Calculated properties

We ran r2SCAN+rVV10 on dimethylamine on a pristine NiO(100) surface (coverage 0.73 per nm², intact) (remark: no Hubbard U) and found that its shortest bond from adsorbate N to surface Ni is 2.08 Å, its largest change in C-N bond length on adsorption is 0.016 Å and its largest change in C-H bond length on adsorption is -0.010 Å.